Simulation summary

With r²SCAN+rVV10, we obtain for the (100) surface of Fe8Zn (I4/mmm) (8.4 Å film) (remark: doubtful: it includes the strain energy of another functional's geometry) a surface energy of 2.81 J/m2.
With r²SCAN0, we obtain for F substituting for O in CoB2SnO6 (R-3) (1 in 18) (remark: doubtful) a calculated widest gap near the Fermi level of 2.164 eV.
Calculations on a neutral vacancy on the Pd sublattice in Co4PdNi (#187) (54 atoms per supercell) with PBEsol yield a density of states within about 0.4 eV of the Fermi level of 0.943 states/eV per atom, a spin polarisation near the Fermi level of -58.14 % and a largest spin moment on one atom of 1.781 μB.
With PBEsol, we obtain for a neutral Al-on-Ir antisite in SrTaIr2Al (I-4m2) (25-atom cell, from the pure elements) a formation energy of 1.52 eV.
With WC, we obtain for Sn at the Al position (site 1 of 3) in GaAlPSb (#6) (substituted fraction x = 1/12) (remark: doubtful: it includes the strain energy of another functional's geometry) a substitution energy of 1.42 eV.
With BEEF-vdW, we obtain for a (11-20)-oriented surface of ScZnIn (#186) (4.5 Å thick film) a work function of 4.24 eV.
Calculations on the (001) surface of Ag2ClF2 (Fddd) (7.1 Å film) with r²SCAN+D3(BJ)-ATM yield a surface energy of 0.34 J/m2.
Calculations on CuHg2GaTe3S (#8) with PBEsol yield a volume of 28.1 Å³/atom.